Computed values

DFT-r2SCAN predicts that Ca2Ag3Au2 (space group C2/m) has an absolute value of eQV_zz/h at the gold nucleus of 315 MHz and a highest zero-field quadrupole resonance frequency of the Au nuclei of 175 MHz.

r²SCAN+rVV10 gives RbCe2Se6 (space group Immm) a calculated band gap of the insulating spin channel of 1.47 eV.